Computed values

formula, symmetry, case, functional, remark, result
tetragonal YCuSi, P4/nmm, "neutral missing yttrium atom (V_Y), 24 atoms per supercell, pure elements as reference", PBEsol, -, defect formation energy 3.9 eV
tetragonal TiNi6Ge, P4/mmm, "neutral germanium on the titanium site (Ge_Ti), 32 atoms/cell", MS-B86bl, -, density of states within about 0.4 eV of the Fermi level 0.650 states/eV per atom
hexagonal ZrTa2NbN4, P-6m2, "neutral hydrogen in an interstitial position (H_i), 32 atoms/cell", r2SCAN+D3(BJ)-ATM, -, density of states within about 0.4 eV of the Fermi level 0.230 states/eV per atom
Au13Ag3, Amm2, "neutral Au vacancy (site 1 of 7), 32-atom cell, Au-rich", PBEsol, -, defect formation energy 0.7 eV
tetragonal ZrPd14Sn, P4/mmm, "neutral missing palladium atom (V_Pd) (site 3 of 5), 32 atoms/cell", PBEsol, -, density of states within about 0.4 eV of the Fermi level 1.006 states/eV per atom
rhombohedral Ti4NbCN4, R-3m, -, HSEsol, -, density of states within about 0.4 eV of the Fermi level 0.299 states/eV per atom
triclinic Hf8C3N3, P-1, -, LDA, -, density of states within about 0.4 eV of the Fermi level 0.450 states/eV per atom
tetragonal LuFe2Si2, I4/mmm, "(100) face, t_film = 5.8 Å", PBEsol, -, mean distance to the nearest neighbour 2.362 Å; distance between the film's outermost nuclei 3.989 Å; shortest distance between two atoms 2.187 Å
trigonal CoAuIn3, P3m1, "(11-20) face, t_film = 6.7 Å", optB88-vdW, -, work function 4.3 eV
Sr2MgGa3Sn4, P-4m2, "neutral Sn vacancy (site 3 of 3), 30-atom cell", MS-B86bl, doubtful: a label or description may not fit the structure that was computed, density of states within about 0.4 eV of the Fermi level 0.424 states/eV per atom
InGa3Se3S, -, "Zn substituting for Ga (next to 1 In, 1 S and 2 Se) in a sheet, 1 in 12", r²SCAN, -, lattice constant a 3.801 Å; lattice constant b 6.598 Å; height between the outermost atoms 5.104 Å; mean distance from the doped site to its 4 nearest neighbours 2.474 Å; change in area per atom 0.870 %
PdAg2F6, P-31m, "neutral Pd-on-Ag antisite, 27-atom cell", SCAN, -, computed widest gap near the Fermi level 0.683 eV; computed gap between filled and empty levels 0.000 eV